Calculated properties

r²SCAN+rVV10 predicts that the band of the O-H stretch of hydrogen-bonded OH bonded to Si (the higher in wavenumber of 2 such; 2 modes per cell) at the reacting site before the step O-H* + (O)2Hf(C5H5)(NMe2)* → (O)3Hf(C5H5)* + HNMe2 (earlier: HfCp(NMe2)3 binds at O-H and loses NMe2 as HNMe2, then the grafted group loses NMe2 as HNMe2 to another O-H) on amorphous SiO2 surface model (OH coverage = 4.1 nm⁻²) (computational cell 1.5 nm² in area) (remark: such values missed their lab check in r2SCAN+rVV10; one small patch, and a learned potential made the glass; rough for a hydrogen-bonded group) has a Morse-corrected vibrational frequency of 3393 cm^-1. LC-ωPBE-D3(BJ)/SMD//B3LYP-D4 gives SiGe etching by aqueous HF2⁻ plus NH4⁺ (cluster SiH2(OH)-GeH3, Si-Ge bond broken) (3 additional explicit water molecules, 1 M preassociated etchant, associative pathway) (remark: this method missed its lab check; ωB97M-V's barriers for Ge and SiGe are far above those from measured etch rates) a ΔG‡ at 25 °C (maximum rise in G from the reactants or any prior minimum) of 70.0 kJ/mol and a base-10 logarithm of the per-bond Eyring rate in s⁻¹ at 25 °C and a pre-associated etchant concentration of 1 mol L⁻¹ of 0.5. r²SCAN gives indium at the Σ5 (310)[001] symmetric tilt grain boundary in fcc rhodium (solute on the Rh site 1.8 Å away from the interface plane, boundary area of 0.91 nm² per solute atom) (remark: this method missed its lab check) a segregation energy ΔE_seg from a bulk Rh substitutional site (negative if bound) of -0.11 eV. transition-state theory on PBEsol with r²SCAN+rVV10's prefactor gives an isolated Mo adatom at a close-packed step edge of Ag(100) (remark: the same calculation in r2SCAN+rVV10 missed its lab check on barriers; the adatom is metastable, as it's lower once it enters or rearranges the surface) a hopping rate per path for step descent at 25 °C of 0.0019 s⁻¹, a hopping rate per path for step descent at 100 °C of 2.2 s⁻¹, a hopping rate per path for step descent at 250 °C of 6600 s⁻¹ and a hopping rate per path for step descent at 400 °C of 560000 s⁻¹.